DFT results

PBEsol ΔSCF on r²SCAN+rVV10 geometries predicts that an S atom (in ClOS; bonded to O and Cl) of reacted SOCl2 (split into ClOS (on Si) and Cl (on Si)) on Si(111):H with a single H on every topmost Si atom (surface concentration Γ = 0.87 nm⁻²) (remark: not checked against measurements; other products may be lower; less sure, as electrons probably drifted into a level that the hole pulls down) has a core-level S 2p3/2 binding-energy shift (relative to S bonded to O and 2 Cl in gaseous SOCl2) of -4.86 eV.